When lithium tartrate (C₄H₄Li₂O₆) (space group Cc, No. 9) is calculated with r2SCAN+rVV10, the Li-projected ⟨ω_ph⟩ is 409 cm⁻¹, the H-projected ⟨ω_ph⟩ is 1716 cm⁻¹, the C-projected ⟨ω_ph⟩ is 945 cm⁻¹ and the O-projected ⟨ω_ph⟩ is 506 cm⁻¹. When GdScO3 (space group R-3) is calculated with DFT-r2SCAN, the Gd-projected ⟨ω_ph⟩ is 136 cm⁻¹, the Sc-projected ⟨ω_ph⟩ is 282 cm⁻¹ and the O-projected ⟨ω_ph⟩ is 395 cm⁻¹.